crystal	space group	functional	bulk modulus B<sub>0</sub> [GPa]
SnNbS<sub>4</sub>	P2/m, #10	PBE+D3(BJ)	39
NiPtGeSi	P2<sub>1</sub>/m, #11	PET-OMat-S (machine-learned potential)	142
ordered In<sub>0.75</sub>Ga<sub>0.25</sub>Se	Cm, #8	MACE-MPA-0+D3(BJ) (machine-learned potential)	28
Ni<sub>2</sub>PtRuZr<sub>2</sub>Si<sub>4</sub>	C222, #21	GGA-PBE	179
NbTi<sub>2</sub>N<sub>3</sub>	I4/mmm, #139	PET-OMat-S (machine-learned potential)	273
zinc-blende Sn<sub>0.5</sub>Ge<sub>0.5</sub>	-	GGA-PBE	45
ordered Cd<sub>0.5</sub>Zn<sub>1.5</sub>SO	Amm2, #38	GGA-PBEsol	86
ordered AlAs<sub>0.75</sub>Sb<sub>0.25</sub>	Amm2, #38	SevenNet-0 (machine-learned potential)	60